DFT results

1. AlGa3Zn4Y2 [P-4m2]: DFT (r2SCAN) electronic density of states at the Fermi level N(EF) 0.23 per eV per atom
2. Te3Br [P-1]: r2SCAN+rVV10 formation energy relative to the convex hull 43 meV per atom, E_coh 2.34 eV per atom, ρ 5.21 g cm⁻³, SOC-corrected formation energy -0.091 eV per atom
3. Rh2LaCaAs2 [Imm2]: DFT (r2SCAN) perceptual lightness L* 78, a* coordinate in CIELAB color space -2, CIE 1976 b* coordinate 7, colour coordinate C* (CIELAB) 8
4. Ta2Ca2O7 [Cmc2_1]: r2SCAN shifted to the HSE06 gap refractive index in the long-wavelength limit 2.00, ion-clamped dielectric constant 3.99, real part of the complex refractive index at 589 nm 2.04, zero-frequency electronic birefringence Δn(0) 0.026, birefringence Δn at 589 nm 0.028, V-number 33
5. La6Si2SbTe3 [C2/m]: r2SCAN+rVV10 tellurium 5p occupation number per atom 4.5, band center ε_5p − EF of occupied Te states -3.40 eV
6. K2Au2USe4 [C2/m]: r2SCAN+rVV10 E_form -1.0 eV per atom
7. Cu2Y3Ge4 [C2/m]: DFT (r2SCAN) absorptive part of the interband relative permittivity at 3 eV 12, absorptive part of the interband relative permittivity at 5 eV 9.1
8. AlNi6Sc2 [P-3m1]: DFT (r2SCAN) mean Bader charge on scandium atoms 1.60 e, mean Bader charge on nickel atoms -0.82 e, mean Bader charge on aluminum atoms 1.70 e
9. Be2KCsCl6 [C2/c]: r2SCAN+rVV10 shifted to the HSE06 gap photon energy at which the direct absorption coefficient reaches 1 μm⁻¹ 7.22 eV, computed offset of the absorption onset above the band gap 0.49 eV, photon energy at which the direct absorption coefficient reaches 10 μm⁻¹ 7.75 eV, α_dir(589 nm) 0.00 per μm, ideal PCE at 0.5 μm absorber thickness (direct transitions only) 0.0 %
10. Ir2La3B2N3 [I4/mmm]: DFT (r2SCAN) ⟨ε2^inter⟩ (800–2500 nm) 6.0
11. AlGa3Pt4Y2 [P-4m2]: DFT (r2SCAN) real part of the dielectric function at 633 nm -6.4, imaginary part of the dielectric function at 633 nm 13
12. RuCo3La2As4 [P-4m2]: DFT (r2SCAN) plasma energy 2.87 eV, Fermi velocity vF (rms) 3.17 ×10⁵ m/s, figure of merit ρ0λ 20.5 ×10⁻¹⁶ Ω m², ωp,min 1.65 eV, maximum plasma frequency 3.32 eV, resistivity scaling figure of merit ρλ for the best axis 15.6 ×10⁻¹⁶ Ω m²
13. CrBiNa2Se4 [P2/m]: DFT (r2SCAN) V/N 24 Å³/atom
14. Mg4AgIn7 [C2/m]: DFT (r2SCAN) plasma energy 7.05 eV, Fermi velocity vF (rms) 11.0 ×10⁵ m/s, figure of merit ρ0λ 11.5 ×10⁻¹⁶ Ω m², ωp,min 6.63 eV, maximum plasma frequency 7.47 eV, resistivity scaling figure of merit ρλ for the best axis 10.3 ×10⁻¹⁶ Ω m²
15. Cu2YLaAs4 [P4mm]: DFT (r2SCAN) volume-normalized absorption cross section of a small nanosphere in water (400–700 nm) 15 μm²/μm³, volume-normalized absorption cross section of a small nanosphere in water (700–1350 nm) 7.1 μm²/μm³
16. Rh4BaS8 [C2/m]: DFT (r2SCAN) shear modulus of elasticity 55.8 GPa, Young's modulus E 143 GPa, Poisson ratio (ν) 0.28, ρ 5.63 g cm⁻³, bulk modulus of elasticity 107 GPa, universal anisotropy index A^U 0.33